| Crystal | Symmetry | Functional | Remark | Density of states within about 0.4 eV of the Fermi energy [states/eV per atom] |
|---|---|---|---|---|
| Ge₄WZrO₈ | P2/m | DFT (PBEsol) | doubtful | 0.240 |